YbCsI₃ [Pnma, No. 62], (001) surface, 12.5 Å film; BEEF-vdW (remark: doubtful: it includes the strain energy of another functional's geometry); surface energy σ: 0.2 J/m2